* Cs8Cd8MnIn7F48 (P-1, #2): r2SCAN meta-GGA calculated band gap 1.76 eV
* NiGa3(NO2)4(NO3)16 (P1, #1): HSE06 hybrid DFT calculated band gap 2.30 eV
* Ca16Al23SbO52 (I-4, #82): HSE06 hybrid DFT calculated band gap 2.93 eV
* Cu8Ge3 (C2/m, #12): DFT (PBEsol) calculated band gap 0.00 eV
* Bi2GeTe4 (R-3m, #166): vdW-DF-cx calculated band gap 0.46 eV [experimental value: band gap = 0.2 eV (0 K)]
* Zr8Ge7TcO32 (C2, #5): HSE06 hybrid DFT calculated band gap 3.05 eV
* Be15FeS16 (I-43m, #217): HSE06 hybrid DFT calculated band gap 3.32 eV
* Al2Te3 (Cc, #9): HSE06 hybrid DFT calculated band gap 2.16 eV [experimental value: Al2Te3 (phase not stated): band gap = 2.4 eV]
* LaGeS3 (P2_1/c, #14): HSE06 hybrid DFT calculated band gap 2.84 eV
* PrFe3(BO3)4 (R32): r²SCAN+U (remark: 4f levels left out) calculated band gap 2.63 eV
* Ge2As2Te5 (P-3m1, #164): HSE06 hybrid DFT calculated band gap 0.44 eV
* CaTiGeO5 (C2/c, #15): G0W0 with spin-orbit coupling calculated band gap 5.01 eV